Computed values

Pd2Ni12Ge7 [P-6, No. 174], neutral antisite Ni on the Ge sublattice (site 1 of 3), 42-atom supercell, elemental reference states by PBEsol → formation energy 2.15 eV
Ca2LaRuO6 [Pc, No. 7] by PBEsol (remark: not the ground state) → largest spin moment on one atom 1.649 μB
TaNbC2 [P2/m], neutral Ta vacancy (site 1 of 2), 24-atom cell, from the pure elements by r2SCAN → formation energy 4.46 eV
La2Pd3InSn4 [P-4m2, No. 115], neutral missing Sn atom (site 3 of 3), 30-atom supercell by r2SCAN → density of states within about 0.4 eV of the Fermi level 0.447 states/eV per atom
Zr4InC2Se [P-6m2, No. 187], neutral antisite In on the Se sublattice, 32-atom supercell, elemental reference states by LDA (remark: doubtful: it includes the strain energy of another functional's geometry) → formation energy 3.58 eV
Ir2NiCu2Al3 [Cmm2, No. 35], neutral antisite Ir on the Cu sublattice, 32-atom supercell, elemental reference states by SevenNet-l3i5 (machine-learned potential) → formation energy 0.12 eV
CaMgAu2 [P4/mmm], (110) surface, 9.7 Å film by HISS+SOC (remark: doubtful: it includes the strain energy of another functional's geometry) → surface energy 0.68 J/m²
YScAlN3 [P3m1], Zn substituting for Al (site 1 of 2), 1 in 8 by LDA (remark: doubtful) → net spin moment of the cell 0.000 μB, largest spin moment on one atom 0.000 μB
CaPdPtGe2 [P4/nmm, No. 129] by PET-MAD-S 1.6 (machine-learned potential) → shear modulus (Hill average) 21.36 GPa, Young's modulus (Hill average) 59.45 GPa, elastic constant C11 126.8 GPa, elastic constant C12 53.97 GPa, elastic constant C13 86.79 GPa, elastic constant C33 130.1 GPa
Cr2AgS4 [C2/m] by r2SCAN → volume 18.4 Å³ per atom
Sc4IrCu2Zn [R-3m], (10-10) surface, 4.0 Å film by r2SCAN+D3(BJ)-ATM → density of states within about 0.2 eV of the Fermi level 0.924 states/eV per atom
AgMnTiS4 [Imma, No. 74], Pb dopant on an Ag site, 1 out of 4 by LDA (remark: doubtful: it includes the strain energy of another functional's geometry) → substitution energy 0.51 eV